Ba2TiSnO6 (Pmm2) / DFT-r2SCAN / formation enthalpy: -2.94 eV per atom
alpha-BaZrP2O8 (C2/m) / DFT-HSE06 / theoretical band-gap energy: 6.17 eV
Zn4AlGaO7 (P63/mmc), -1.5% equibiaxial strain in (0001) / PBEsol+D3 / theoretical minimum vertical band gap: 1.295 eV
K3SF (Pm-3m) / SevenNet-l3i5 (machine-learned potential) / mean atomic volume: 25.5 Å^3/atom
TaFeGa5 (P4/mmm) / rSCAN / mean atomic volume: 15.1 Å^3/atom
K2TiN2 (P-3m1), -2.4% equibiaxial strain in (0001) / rev-vdW-DF2 / theoretical band-gap energy: 0.00 eV
RuO2 (P42/mnm) / DFT-r2SCAN / unit cell dimension a: 4.483 Å / unit cell dimension c: 3.112 Å / theoretical density: 7.064 g/cm3 / mean NN distance: 1.936 Å / distance from oxygen to the closest atom in its first coordination shell: 1.936 Å / maximum first-shell bond length around oxygen: 1.986 Å [experimental value: a = 4.49, c = 3.11 Å (tetragonal), density = 7.2 g/cm³ (rutile, directly measured density)]
AlB2-type MnB2 / DFT-PBEsol (remark: not the ground state) / elastic tensor component C12: 177.9 GPa / elastic tensor component C13: 139.8 GPa / elastic tensor component C33: 426.4 GPa / elastic tensor component C44: 151.9 GPa / largest atomic spin magnetic moment: 1.692 Bohr magnetons / Poisson's ratio ν_H in the Hill approximation: 0.231 [experimental value: ordered moment = 2.6 μB (for Mn, 77 K)]
CuAuInAlTe4 (I-4), -1.6% equibiaxial strain in (110) / PET-OMAD-S (machine-learned potential) / strain-induced change in total energy: 3.504 meV atom⁻¹ / mean in-plane stress σ_∥ (positive = tensile): -1.224 GPa
NpCo2 (Fd-3m), +2.25% equibiaxial strain in (001), other strain components zero / DFT-PBEsol / net magnetic moment μ: 0.00 μB/atom
vacancy-ordered double perovskite Rb2PtCl6 (Fm-3m), -0.5% equibiaxial strain in (001) / GW (G0W0 from HSE06) / theoretical band-gap energy: 4.76 eV
ordered Hf0.75Ti0.25Se2, 2D sheet / DFT (LDA) / ionization energy: 5.72 eV
Cd2Hg3ZnS6 (Cm) / DFT-r2SCAN / mean atomic volume: 24.7 Å^3/atom
Zn3Bi2 (P-3m1) / DFT-HSE06 / density of states within about 0.2 eV of the Fermi energy: 0.277 states/eV per atom
DyRu2Pb2 (I4/mmm) / PET-OMat-S (machine-learned potential) (remark: without LO-TO splitting) / highest phonon wavenumber at q = 0 (without LO–TO splitting): 214 cm-1
TaNb2MoCo8 (P3m1) / HISS (remark: doubtful: the cell isn't fully relaxed) / net magnetic moment μ: 1.60 μB/atom
Pt2Ni3B2 (C2/m), at 3 GPa / DFT-r2SCAN / density of states within about 0.2 eV of the Fermi energy: 0.448 states/eV per atom
PbMgSe2 (Pmmn) / r²SCAN+rVV10 / unit cell dimension a: 4.331 Å / cell length b: 4.496 Å / unit cell dimension c: 11.84 Å / theoretical density: 5.610 g/cm3 / mean NN distance: 2.679 Å
PtPdNi2 (R-3m), spin-restricted / DFT-r2SCAN / density of states within about 0.4 eV of the Fermi energy: 1.861 states/eV per atom / E − E(FM start): 151.8 meV per Ni atom
WSSe (P3m1), +0.75% biaxial strain in the (0001) plane / rev-vdW-DF2 / orientationally averaged effective hole mass (harmonic average): 0.879 mₑ / strain-induced change in total energy: 1.613 meV atom⁻¹ / mean in-plane stress σ_∥ (positive = tensile): 1.862 GPa
Sc2Pd3Ag (P4mm), +2% equibiaxial strain in (001) / DFT-r2SCAN / strain perpendicular to the (001) plane: -2.024 %
SrBaHfVO6 (F-43m), spins ferromagnetic / DFT-PBEsol / mean atomic volume: 12.7 Å^3/atom
Ga2Al2NSb3 (Cm) / DFT-PBEsol / theoretical band-gap energy: 0.00 eV
Sr2NiO3Cl (P4/nmm) / PBEsol+DMFT / largest local d moment surviving at long times in the paramagnet: 0.931 Bohr magnetons / maximum short-time (τ = 0) d-shell moment: 1.450 Bohr magnetons / quasiparticle mass enhancement factor m*/m_b: 2.867
TaZrTi2O8 (P422) / LAK / formation enthalpy: -3.33 eV per atom
Sr2HfTiO6 (P4/mmm), at a pressure of 5 GPa / DFT-HSE06 / unit cell dimension a: 3.985 Å / unit cell dimension c: 7.901 Å / theoretical density: 6.586 g/cm3 / mean NN distance: 2.113 Å / distance from strontium to the closest atom in its first coordination shell: 2.743 Å / maximum first-shell bond length around strontium: 2.870 Å
BaSiH6 (Fm-3m) / DFT-HSE06 / formation enthalpy: -0.13 eV per atom
Li2CrBr5 (Cm) / MACE-MPA-0 (machine-learned potential) / highest Gamma-point phonon wavenumber of the calculated cell: 331.7 cm-1
CoAg (R-3m), -0.8% biaxial strain in the (0001) plane / DFT-PBEsol / density of states within about 0.2 eV of the Fermi energy: 1.123 states/eV per atom / average electron speed at the Fermi level: 3.218 10⁵ m/s / near-E_F spin polarization: -74.17 % / largest atomic spin magnetic moment: 1.744 Bohr magnetons / K_MCA (> 0 for an easy axis): -1.283 MJ/m³ / orbital moment of the most magnetic element: 0.090 Bohr magnetons
HgZn3Se3Te (R3m) / Stillinger-Weber (force field) / Voigt–Reuss–Hill shear modulus: 25.69 GPa / Hill Young's modulus E_H: 68.19 GPa / elastic tensor component C11: 117.4 GPa / elastic tensor component C12: 54.69 GPa / elastic tensor component C13: 41.05 GPa / elastic tensor component C33: 91.21 GPa
CaRuC (P4/nmm) / DFT-r2SCAN / mean atomic volume: 19.1 Å^3/atom
D022 TiAl3 (I4/mmm) / RPA@r²SCAN / formation enthalpy: -0.40 eV per atom [experimental value: formation enthalpy = -142.3 kJ/mol (γ)]